DFT results

monoclinic ZrO2 (P2_1/c, No. 14), Cr substituting for Zr, charge -1, spin 3/2, about C1 symmetry, nucleus: O with 3 Zr at 2.08 to 2.14 Å, 2.79 Å from the atom with the most spin | r²SCAN on HSE06 geometries (remark: in a test radical the isotropic part was over 25% off the all-electron value) | isotropic ¹⁷O hyperfine coupling a -3.40 MHz | axial ¹⁷O hyperfine coupling b (A∥ = a + 2b) -1.02 MHz
baddeleyite-type HfO2, native O interstitial complexed with W substituting for Hf, charge -1, spin 1/2, about C1 symmetry, nucleus: O with 1 W at 1.96 Å and 3 Hf at 2.18 to 2.83 Å, 1.96 Å from the atom with the most spin | DFT-HSE06 | isotropic ¹⁷O hyperfine coupling a -1.12 MHz | axial ¹⁷O hyperfine coupling b (A∥ = a + 2b) -6.17 MHz | quadrupole coupling eQVzz/h of ¹⁷O -3.68 MHz | field-gradient asymmetry η 0.19 | net spin on the atom (in its Voronoi cell) 0.031 electrons | net p spin on the atom (in its PAW sphere) 0.012 electrons
HfZrO4 (Pc, No. 7), Fe substituting for Hf, polar orthorhombic phase, Hf and Zr in alternate (001) planes, charge +1, spin 5/2, about C1 symmetry, nucleus: O with 1 Fe at 2.16 Å, 1 Hf at 2.29 Å and 1 Zr at 2.33 Å, 2.16 Å from the atom with the most spin | PBEsol on HSE06 geometries (remark: a lower, rearranged state exists; not a gapped ground state in this method) | isotropic ¹⁷O hyperfine coupling a -15.0 MHz | axial ¹⁷O hyperfine coupling b (A∥ = a + 2b) -17.3 MHz | quadrupole coupling eQVzz/h of ¹⁷O -9.17 MHz | net spin on the atom (in its Voronoi cell) 0.761 electrons
α-Al2O3 (R-3c, No. 167), Cu in an interstitial position complexed with Ga substituting for Al, charge +3, spin 1, about C1 symmetry, nucleus: O with 4 Al at 1.91 to 2.12 Å and 1 Cu at 1.92 Å, 1.92 Å from the atom with the most spin, the lower in isotropic coupling's size of 2 such | PBEsol on HSE06 geometries | isotropic ¹⁷O hyperfine coupling a -15.0 MHz | axial ¹⁷O hyperfine coupling b (A∥ = a + 2b) -14.3 MHz | quadrupole coupling eQVzz/h of ¹⁷O -3.31 MHz | net spin on the atom (in its Voronoi cell) 0.161 electrons
rutile GeO2 (P4_2/mnm, No. 136), Mn substituting for Ge, charge -1, spin 2, about D2h symmetry, nucleus: O with 3 Ge at 1.86 to 1.93 Å, 3.45 Å from the atom with the most spin, mean of 4 alike | r²SCAN on HSE06 geometries (remark: in a test radical the isotropic part was over 25% off the all-electron value) | isotropic ¹⁷O hyperfine coupling a -0.78 MHz | axial ¹⁷O hyperfine coupling b (A∥ = a + 2b) -0.25 MHz
cubic Y2O3 (Ia-3, No. 206), H in an interstitial position complexed with Si substituting for Y, charge +1, spin 1/2, on the Y site with 6 O at a mean 2.28 Å, about C1 symmetry, nucleus: O with 1 Si at 1.67 Å and 3 Y at 2.34 to 2.63 Å, 1.67 Å from the atom with the most spin | DFT-HSE06 (remark: this charge is never the stable one) | isotropic ¹⁷O hyperfine coupling a -65.2 MHz | axial ¹⁷O hyperfine coupling b (A∥ = a + 2b) -12.3 MHz | quadrupole coupling eQVzz/h of ¹⁷O -3.18 MHz | field-gradient asymmetry η 0.53 | net spin on the atom (in its Voronoi cell) 0.076 electrons | net s spin on the atom (in its PAW sphere) 0.008 electrons
MgO, Na substituting for Mg complexed with Li substituting for Mg, charge -1, spin 1/2, about Cs symmetry, nucleus: O with 6 Mg at 2.11 to 2.17 Å, 2.7 Å from the atom with the most spin | PBEsol on HSE06 geometries (remark: HSE06, which gave the structure, may spread the hole too far) | isotropic ¹⁷O hyperfine coupling a -8.21 MHz | axial ¹⁷O hyperfine coupling b (A∥ = a + 2b) -19.3 MHz | quadrupole coupling eQVzz/h of ¹⁷O -2.01 MHz | net spin on the atom (in its Voronoi cell) 0.124 electrons
HfSiO4 (I4_1/amd, No. 141), Fe substituting for Hf, charge -1, spin 5/2, about D2d symmetry, nucleus: O with 1 Si at 1.63 Å and 2 Hf at 2.12 to 2.27 Å, 4.49 Å from the atom with the most spin, mean of 4 alike | DFT-HSE06 | isotropic ¹⁷O hyperfine coupling a -0.41 MHz | axial ¹⁷O hyperfine coupling b (A∥ = a + 2b) -0.25 MHz | quadrupole coupling eQVzz/h of ¹⁷O -2.92 MHz | field-gradient asymmetry η 0.87 | net spin on the atom (in its Voronoi cell) 0.005 electrons | net p spin on the atom (in its PAW sphere) 0.004 electrons